Computed values

formula  symmetry  case  functional  result
Cd3 S2 Se1 Sn1 Te1  Pmm2, no. 25  -  HSE06  density of states within about 0.4 eV of the Fermi energy 0.099 states/eV per atom
Hg5 Se1 Te5 Zn1  P1, no. 1  As replacing Te (site 4 of 5), on 1 of 15 sublattice sites  r2SCAN  a 4.498 Å; b 9.037 Å; lattice constant c 10.18 Å; doped-site bond distance d_avg, averaged over the 4 nearest neighbours 2.526 Å; ΔV/V (per-atom volumes) -1.522 %
Co4ZnGa3  P4/mmm  neutral Co vacancy (next to 8 Ga), 32-atom cell  PBEsol  spin polarization around the Fermi energy 0.59 %; largest single-site spin moment (m_max) 0.247 μ_B
Ga4 N3 P1  I-42m, no. 121  C replacing N (site 2 of 2), 8.33% C-doped  DD-RSH-CAM  calculated gap between the highest occupied and lowest unoccupied levels 0.000 eV; total spin moment per cell 1 μ_B; largest single-site spin moment (m_max) 0.342 μ_B